Simulation summary

compound; symmetry; functional; remark; energy of mixing from ZnO and MnO in the F-43m structure [meV/atom]; Poisson's ratio (Hill average); longitudinal speed of sound in a polycrystal [km/s]; transverse speed of sound in a polycrystal [km/s]; elastic Debye temperature [K]
ZnMn₃O₄; P4̄3m, #215; PBEsol; not the ground state; -18.79; 0.427; 5.781; 2.064; 298.7